When Ni2Ru3 (R-3m) is calculated with DFT (PBEsol), the density of states N(E) averaged over approximately E_F ± 0.2 eV is 1.468 states/eV per atom, the Hill shear modulus is 135.3 GPa, the isotropic Young's modulus in the Voigt–Reuss–Hill (VRH) scheme is 350.9 GPa, the elastic stiffness coefficient c11 is 498.7 GPa, the elastic stiffness coefficient c12 is 233.0 GPa and the elastic stiffness coefficient c13 is 146.2 GPa.
When La2PTe (P4/mmm) (on the lattice of La2AsTe) is calculated with MS0, the density of states N(E) averaged over approximately E_F ± 0.2 eV is 0.379 states/eV per atom and the average Fermi velocity is 6.925 10⁵ m/s.
When orthorhombic La₂AuAg₃ (Pmm2) (at 1 GPa) is calculated with HSE06 hybrid DFT, the density of states N(E) averaged over approximately E_F ± 0.2 eV is 0.634 states/eV per atom.
We ran OFR2 on orthorhombic Ta₂WZrC₄ (Cmmm) and found that its density of states N(E) averaged over approximately E_F ± 0.2 eV is 0.301 states/eV per atom.
We ran BEEF-vdW on TiMoReS6 (Cm) (at 1.5 GPa) and found that its density of states N(E) averaged over approximately E_F ± 0.2 eV is 0.204 states/eV per atom.
We ran PBEsol+SOC on hexagonal GdNiAs (P6₃/mmc) and found that its density of states N(E) averaged over approximately E_F ± 0.2 eV is 0.370 states/eV per atom, its largest local magnetic moment (spin contribution) is 6.763 μ_B and its magnitude of the largest atomic orbital magnetic moment is 0.041 μ_B.
We ran HSE06 hybrid DFT on rhombohedral Ga₂Al₂PBi₃ (R3m) (cell parameters taken from Ga₂Al₂PSb₃) and found that its density of states N(E) averaged over approximately E_F ± 0.2 eV is 0.044 states/eV per atom.
We ran LAK on tetragonal NbRh₂Pt (P4/mmm) and found that its density of states N(E) averaged over approximately E_F ± 0.2 eV is 0.687 states/eV per atom and its average Fermi velocity is 3.643 10⁵ m/s.
We ran HSE06 hybrid DFT on cubic ordered Al₀.₂₅In₀.₇₅Te (Pm3̄m) (remark: doubtful) and found that its density of states N(E) averaged over approximately E_F ± 0.2 eV is 0.348 states/eV per atom.
When orthorhombic FeGa (Cmcm) is calculated with HSE06 hybrid DFT (remark: not the ground state), the density of states N(E) averaged over approximately E_F ± 0.2 eV is 0.238 states/eV per atom, the spin polarization around the Fermi energy is -16.49 % and the largest local magnetic moment (spin contribution) is 2.944 μ_B.
When Mg2Pt (I4/mcm) (on the lattice of Mg2Ni) is calculated with WC, the density of states N(E) averaged over approximately E_F ± 0.2 eV is 0.242 states/eV per atom.
We ran DFT (PBEsol) on rhombohedral Sc₂Co₃Ga (R3̄m) (under uniaxial strain of -0.5% in the [11̄00] direction) and found that its density of states N(E) averaged over approximately E_F ± 0.2 eV is 1.234 states/eV per atom, its strain energy is 0.229 meV/atom and its σ (uniaxial, tension positive) is -1.003 GPa.
We ran DFT (PBEsol) on orthorhombic Ti₂RhAl₅ (Cmmm) and found that its density of states N(E) averaged over approximately E_F ± 0.2 eV is 0.570 states/eV per atom, its Hill shear modulus is 79.22 GPa, its isotropic Young's modulus in the Voigt–Reuss–Hill (VRH) scheme is 198.4 GPa, its Poisson's ratio from the Hill-averaged bulk and shear moduli is 0.252, its polycrystalline longitudinal elastic wave velocity v_l is 7.176 km/s and its aggregate shear-wave velocity V_S is 4.131 km/s.
When orthorhombic Ba₂Ir₂CuRhB₄ (C222) is calculated with r2SCAN meta-GGA, the density of states N(E) averaged over approximately E_F ± 0.2 eV is 0.436 states/eV per atom.
We ran DFT-LDA on rhombohedral Bi₂Ga₂AlSb₅ (R3m) (cell parameters taken from In₂Ga₂AlSb₅) and found that its density of states N(E) averaged over approximately E_F ± 0.2 eV is 0.404 states/eV per atom.
When InAg (P63/mmc) is calculated with DFT (PBEsol), the density of states N(E) averaged over approximately E_F ± 0.2 eV is 0.423 states/eV per atom and the average Fermi velocity is 10.71 10⁵ m/s.